Simulation summary

initially bare TiN(100), after adding 8.4 O per nm², one impact of a neutral 25 eV Ar atom, incident along the normal, aimed at a point 0.1 Å from the highest Ti atom, on a line that passes 0.10 Å from Ti at the top and 1.90 Å from O 0.2 Å above the top, slab at 0 K, depths below the host's highest atom, negative above it by r2SCAN molecular dynamics (remark: one trajectory, not a mean) => rise in potential energy 44.8 fs into the simulation 8.87 eV, rise in potential energy 63.7 fs into the simulation 10.50 eV, rise in potential energy 82 fs into the simulation 14.58 eV, rise in potential energy 122.3 fs into the simulation 13.21 eV, rise in potential energy 246.1 fs into the simulation 9.61 eV
initially bare Cu(111), then modified (added H: 1.5 per nm²), recoil ejection of Cu from the surface, kick along the outward normal to the Cu atom, which has 9 Cu-Cu and 1 Cu-H bonds to the surface and lies 0.96 Å below the highest atom, 0.66 nm² cell at 0 K, one trajectory after a recoil of 4.851 eV by r2SCAN molecular dynamics => rise in potential energy 13.99 fs into the simulation 0.32 eV, rise in potential energy 27.19 fs into the simulation 0.86 eV, rise in potential energy 42.59 fs into the simulation 1.61 eV, rise in potential energy 60.19 fs into the simulation 2.48 eV, rise in potential energy 82.19 fs into the simulation 3.35 eV, rise in potential energy 108.59 fs into the simulation 3.96 eV
aminated monoclinic HfO2(001), with 3.8 bridging NH2 and 3.8 bridging OH per nm², then modified (added HCl: 5.7 per nm²), recoil ejection of NH4 from the surface, 1.122 eV recoil of NH4 as a whole along the outward surface normal, no covalent bonds to the surface, N 0.54 Å below the highest atom, 1.06 nm² cell, 0 K, single trajectory by r2SCAN molecular dynamics (remark: may be off, as the trajectory didn't conserve energy well) => rise in potential energy 14.8 fs into the simulation 0.13 eV, rise in potential energy 31.3 fs into the simulation 0.30 eV, rise in potential energy 50.8 fs into the simulation 0.48 eV, rise in potential energy 74.8 fs into the simulation 0.56 eV, rise in potential energy 104.8 fs into the simulation 0.74 eV, rise in potential energy 136.3 fs into the simulation 0.79 eV
initially clean buckled-dimer Si(100)-p(2×2) with 10.2 Cl atoms added per nm², one impact of a neutral 25 eV H atom, normal incidence, aim point 0.1 Å from the highest-lying Si, line–atom distances 1.85 Å (Cl, 1.0 Å above top) and 0.10 Å (Si, at top), 0 K slab, depth = distance below the highest host atom, negative when above by r2SCAN molecular dynamics (remark: the pseudopotentials make the closest collision's repulsion too low; one trajectory, not a mean) => rise in potential energy 5.5 fs into the simulation 4.40 eV, rise in potential energy 6.6 fs into the simulation 1.02 eV, rise in potential energy 7.5 fs into the simulation 0.50 eV, rise in potential energy 8.5 fs into the simulation 0.35 eV, rise in potential energy 9.5 fs into the simulation 0.48 eV, rise in potential energy 50.1 fs into the simulation 2.17 eV